rhombohedral AgScSe2 (R3m, rhombohedral) / DFT (r2SCAN) / calculated bandgap energy: 1.18 eV
tetragonal GaPt2Ti2Sb (I-42d, tetragonal) / TASK / calculated bandgap energy: 1.04 eV
Ag3SnF7 (Cm) / DFT-PBEsol / calculated bandgap energy: 0.70 eV
tetragonal IrPtBaGe2 (I-4m2, tetragonal) / optPBE-vdW / calculated bandgap energy: 0.00 eV
tetragonal InScAg2S4 (I-4, tetragonal), under +2.4% shear between [001] and [100] / r2SCAN+D3(BJ) / calculated bandgap energy: 1.95 eV
HfTaAg (P4/nmm) / HISS / calculated bandgap energy: 0.00 eV
tetragonal Al4AsSb3 (P-4m2, tetragonal), uniaxial [100] strain of -2% / RS-DDH / calculated bandgap energy: 1.28 eV
monoclinic Ti6Hf3CN2 (C2/m, monoclinic) / hybrid DFT (HSE06) / calculated bandgap energy: 0.00 eV